Computed values

FeAl₂B₆ (C2/m), neutral B vacancy (V_B) (site 1 of 3), 27-site supercell / PBEsol / mean outward NN displacement Δr around the defect 0.051 Å / displacement d_max of the most displaced host atom 0.171 Å